Calculated properties

- Cs₃InI₃Br₃ [R3m], at 1 GPa: HSE06@PBE computed band gap 3.25 eV
- Zr2Fe3Ge [P63/mmc], +3% uniaxial strain along [0001]: LAK computed band gap 0.00 eV
- Bi4NO4Br [C2/m], -4.5% uniaxial strain along [010]: HSE06@PBE computed band gap 1.46 eV
- Pb₂ZrSnO₆ (lead zirconium tin oxide) [Amm2], -2.25% biaxial strain in the (100) plane, other dimensions held: DFT (PBE) computed band gap 2.27 eV
- GeSi3O8 [C2], -1.2% uniaxial strain along [010]: HSE06@PBE computed band gap 6.75 eV
- MoW₃Te₈ (molybdenum tungsten telluride) [Pm], -1.2% uniaxial strain along [100]: PBE+D3(BJ) computed band gap 0.00 eV
- Heusler Ni2MnSn [Fm-3m]: PW91 computed band gap 0.00 eV
- Pb₃F₅Br [Cmc2₁], at 4.5 GPa: PBE0@PBE computed band gap 5.18 eV